Calculated properties

compound, space group, case, theory, remark, result
CaCrF5, C2/c, -, r2SCAN+U, -, bulk modulus 81 GPa
SrLa4ON4, I4/m, -, r2SCAN meta-GGA, -, energy of formation -1.8 eV per atom
GeSb2Se4, R-3m, -, r2SCAN+D4, -, computed band gap 0.3 eV
Sc2GeTe4, C2/m, (001) face, r2SCAN meta-GGA, -, surface energy 0.2 J/m²
SrLaIn, P63/mmc, (0001) face, r2SCAN meta-GGA, -, work function 2.3 eV
Cu7Al, Fm-3m, -, r2SCAN meta-GGA, -, volume 12 Å³ per atom
NiCuAl, Cmcm, "(130) face, NSP calculation", RPBE, -, work function 4.2 eV
Ca5Dy3Mn3Ti5O24, P1, -, HSE06 hybrid DFT, 4f levels left out, computed band gap 2.1 eV
Sr15ZnIn16O40, P1, -, r2SCANh, -, net moment 0.0 μB per atom
Sb4(CO4)(PO4)3, Cm, -, vdW-DF-cx, -, volume 13 Å³ per atom
ordered Mg0.25Hg0.5Cd0.25Se, I-42m, -, r2SCAN meta-GGA, -, net moment 0.0 μB per atom
RuGa15Bi8P8, P1, (20-3) face, r2SCAN meta-GGA, -, surface energy 0.6 J/m²